Calculated properties

Q: What does PET-OMat-S (machine-learned potential) give for a (100)-oriented surface of Cd5Se2Te3 (space group Imm2) (thickness t = 6.7 Å)?
A: The surface energy is 0.23 J/m².

Task: estimate the DFT-LDA result for Sb_{Ge} in Ni7Zr4Ge6 (space group Im-3m) (1/12 substitution).
Answer: density of states within about 0.4 eV of the Fermi level 0.771 states/eV per atom